ordered Hf0.2Zr0.8Zn (P4/mmm) was studied in DFT (r2SCAN), where its states at Fermi level with spin-orbit coupling equals 0.17 per eV per atom and its cohesive energy with spin-orbit coupling equals 3.88 eV/atom. Within DFT (r2SCAN), Hg2Th (P63/mmc) is found to have a states at Fermi level with spin-orbit coupling of 0.23 per eV per atom. PtZr6Cl15 (Im-3m) was studied in r²SCAN+rVV10, where its states at Fermi level with spin-orbit coupling equals 0.46 per eV per atom and its cohesive energy with spin-orbit coupling equals 4.76 eV/atom. Ni9PtGe2 (P4/mmm) was studied in DFT (r2SCAN), where its states at Fermi level with spin-orbit coupling equals 1.14 per eV per atom. PtRhCa2P2 (Pmc21) was studied in DFT (r2SCAN), where its states at Fermi level with spin-orbit coupling equals 0.56 per eV per atom and its cohesive energy with spin-orbit coupling equals 4.74 eV/atom. Within DFT (r2SCAN), Pd3Pt2In (P21/m) is found to have a states at Fermi level with spin-orbit coupling of 0.81 per eV per atom. Within DFT (r2SCAN), Fe5Hf3P4 (Pm) is found to have a states at Fermi level with spin-orbit coupling of 0.41 per eV per atom and a cohesive energy with spin-orbit coupling of 5.33 eV/atom. IrVB3 (Cmcm) was studied in DFT (r2SCAN), where its states at Fermi level with spin-orbit coupling equals 0.32 per eV per atom and its cohesive energy with spin-orbit coupling equals 6.38 eV/atom. Within DFT (r2SCAN), SnCa2SbN (P4/mmm) is found to have a states at Fermi level with spin-orbit coupling of 0.21 per eV per atom. Within DFT (r2SCAN), Al5Ni4Ta (P4/mmm) is found to have a states at Fermi level with spin-orbit coupling of 0.36 per eV per atom and a cohesive energy with spin-orbit coupling of 4.98 eV/atom. Within r²SCAN+rVV10, PaYNa2Se4 (P2/m) is found to have a states at Fermi level with spin-orbit coupling of 0.32 per eV per atom. SrCuBi2 (P4/nmm) was studied in r²SCAN+rVV10, where its states at Fermi level with spin-orbit coupling equals 0.47 per eV per atom. AlPtLaGe2 (I4mm) was studied in DFT (r2SCAN), where its states at Fermi level with spin-orbit coupling equals 0.37 per eV per atom. Within DFT (r2SCAN), GaTi4Sb (P4/mcc) is found to have a states at Fermi level with spin-orbit coupling of 0.55 per eV per atom. Within r²SCAN+rVV10, U2MnRb2Se6 (C2/m) is found to have a states at Fermi level with spin-orbit coupling of 0.23 per eV per atom. Pt4CaGe12 (Im-3) was studied in DFT (r2SCAN), where its states at Fermi level with spin-orbit coupling equals 0.47 per eV per atom.